Calculations on the reaction Zr(C2H5)* + 3 F* → Zr vacancy + ZrF3(C2H5)(g) at a top Zr atom (originally bonded to 6 F; already out on the surface, 6.4 Å from its lattice site) on fluorinated m-ZrO2(-111), F areal density 18.0 × 10¹⁴ cm⁻² (1.33 nm² cell of a rebuilt version of the surface) with r²SCAN+rVV10 (remark: not checked against measurements; includes a rearrangement of the surface; the surface has many rebuilt forms, and lower ones may exist; the surface is metastable, as it has a lower form) yield an E_des of the etch product of 2.70 eV.
With r²SCAN+rVV10, we obtain for the reaction Hf(CO)2* + 4 F* → HfF4(CO)2(g) at the added Hf atom (originally bonded to 6 F) on HfF4(100) surface with one added formula unit of HfF4 (1.52 nm² surface cell) (remark: not checked against measurements) an E_des of the etch product of 2.52 eV.
Calculations on the reaction YCl3(N2H4)2* + 3 H* (on O) → Y vacancy holding 3 H + YCl3(N2H4)2(g) at a top Y atom (originally bonded to 5 O) on clean bixbyite Y2O3(111) (1.94 nm² surface cell) with RPBE//r²SCAN+rVV10 (remark: not checked against measurements; a state may be metastable) yield an E_des of the etch product of 3.35 eV.
Calculations on the reaction Cu(NMe2)* + Cl* → Cu vacancy + CuCl(NMe2)(g) at a top Cu atom (originally bonded to 4 Cl) on (001) surface of CuCl2 (1.67 nm² surface cell) with rev-vdW-DF2//r²SCAN+rVV10 (remark: not checked against measurements; a lower magnetic state may exist; its electronic state is in doubt) yield an E_des of the etch product of 2.08 eV.
Calculations on the reaction La(CH3CN)2* + 3 F* → La vacancy + LaF3(CH3CN)2(g) at a top La atom (originally bonded to 9 F) on (0001) surface of LaF3 (1.33 nm² surface cell) with RPBE//r²SCAN+rVV10 (remark: not checked against measurements; a state may be metastable) yield an E_des of the etch product of 1.41 eV.
Calculations on the reaction Sn(SCH3)* + 3 F* → Sn vacancy + SnF3(SCH3)(g) at a top Sn atom (originally bonded to 5 O and 1 F) on fluorinated rutile SnO2(110), with 9.3 F per nm² (1.29 nm² cell) with rev-vdW-DF2//r²SCAN+rVV10 (remark: not checked against measurements; a structure isn't fully relaxed; its electronic state is in doubt; sensitive to the slab's thickness) yield an E_des of the etch product of 4.61 eV.
With HSE06-D3(BJ)//r²SCAN+rVV10, we obtain for the reaction Li(tfac)* → Li vacancy + Li(tfac)(g) (tfac = trifluoroacetylacetonate) at a top Li atom (originally bonded to 5 F) on (100) surface of LiF (1.18 nm² surface cell) (remark: not checked against measurements) an E_des of the etch product of 2.65 eV.
Calculations on the reaction Si(CH3COO)4* + 4 H* (on O) → Si vacancy holding 4 H + Si(CH3COO)4(g) at a top Si atom (originally bonded to 4 O) on amorphous SiO2 with 1.4 free OH per nm² (1.45 nm² surface cell) with ωB97M-V//r²SCAN+rVV10 (remark: not checked against measurements; a state may be metastable; another Si also takes a fifth neighbour, which the equation doesn't show; one patch of a glass that a learned potential made; the site is in a strained three-membered ring; the surface is metastable, as it has a lower form) yield an E_des of the etch product of 2.27 eV.
Calculations on the reaction Al(en)* + 3 F* → Al vacancy + AlF3(en)(g) (en = ethylenediamine) at a top Al atom (originally bonded to 3 F and 3 O) on fluorine-passivated α-Al2O3(0001) with 10.2 fluorine atoms per nm² (1.37 nm² cell of a rebuilt version of the surface) with r²SCAN+rVV10 (remark: not checked against measurements; a state may be metastable; the surface has many rebuilt forms, and lower ones may exist) yield an E_des of the etch product of 6.00 eV.
Calculations on the reaction Ni(tfac)2* + 2 H* (on O) → Ni vacancy holding 2 H + Ni(tfac)2(g) (tfac = trifluoroacetylacetonate) at a top Ni atom (originally bonded to 5 O) on NiO(100) at zero adsorbate coverage (1.38 nm² surface cell) with HSE06-D3(BJ)//r²SCAN+rVV10 (remark: not checked against measurements; another spin state is close in energy; crowded by its periodic images) yield an E_des of the etch product of 3.07 eV.
Calculations on the reaction Hf(hfac)* + 3 F* → Hf vacancy + HfF3(hfac)(g) at a top Hf atom (originally bonded to 6 F) on HfF4(-111) (1.78 nm² cell) with RPBE//r²SCAN+rVV10 (remark: not checked against measurements) yield an E_des of the etch product of 0.72 eV.
Calculations on the reaction Ag(DME)* + Cl* → Ag vacancy + AgCl(DME)(g) (DME = 1,2-dimethoxyethane) at a top Ag atom (originally bonded to 4 Cl) on (100) surface of AgCl (1.81 nm² surface cell) with rev-vdW-DF2//r²SCAN+rVV10 (remark: not checked against measurements; the whole slab distorted, so it may not be the real surface) yield an E_des of the etch product of 1.98 eV.
Calculations on the reaction In(acnac)* + 2 F* → In vacancy + InF2(acnac)(g) (acnac = 4-iminopent-2-en-2-olate) at a top In atom (originally bonded to 6 F) on InF3(01-12) (1.17 nm² cell) with rev-vdW-DF2//r²SCAN+rVV10 (remark: not checked against measurements) yield an E_des of the etch product of 3.89 eV.
Calculations on the reaction Sc(NMe3)2* + 3 F* → Sc vacancy + ScF3(NMe3)2(g) at a top Sc atom (originally bonded to 5 F) on ScF3(100) (5-fold-coordinated site) (1.62 nm² surface cell) with rev-vdW-DF2//r²SCAN+rVV10 (remark: not checked against measurements; a state may be metastable; includes a rearrangement of the surface; the vacancy's form may be peculiar to r2SCAN+rVV10) yield an E_des of the etch product of 3.17 eV.
Calculations on the reaction Cu(hfac)* → Cu vacancy + Cu(hfac)(g) at a top Cu atom (originally bonded to 3 Cl) on (110) surface of CuCl (1.60 nm² surface cell) with r²SCAN+rVV10 (remark: not checked against measurements; the whole slab distorted, so it may not be the real surface) yield an E_des of the etch product of 2.47 eV.
Calculations on the reaction CaH* + F* → Ca vacancy + CaHF(g) at a top Ca atom (originally bonded to 7 F) on (111) surface of CaF2 (1.52 nm² surface cell) with RPBE//r²SCAN+rVV10 (remark: not checked against measurements) yield an E_des of the etch product of 4.60 eV.